Task: estimate the r2SCAN+rVV10 result for the Wulff shape of monoclinic (P21/c) HfO2 (with water at a chemical potential of -1.5 eV from a free molecule's energy at 0 K, built from the faces (-101), (-111), (001), (010), (011), (100), (101), (110), (111)) (remark: not checked against measurements).
Answer: area share of the (011) faces 11 %, area share of the (110) faces 11 % and area share of the (101) faces 3 %